Calculations on a surface Ni atom (bonded to 4 Si, and to N of the adsorbate; level with the adsorbate-free surface's top heavy atom) beside reacted NF3 (split into N (on Ni and Si) and 3 × F (on Si)) on clean NiSi(010) (Pnma setting, b the shortest axis) (coverage 0.89 per nm²) with PBEsol ΔSCF on r2SCAN+rVV10 geometries (remark: its lab check passed, but had no case like this; the thin slab distorts; the surface is metastable, as it has a lower form; other products may be lower) yield a ΔEB(Ni 2p3/2) relative to the substrate line of -0.96 eV.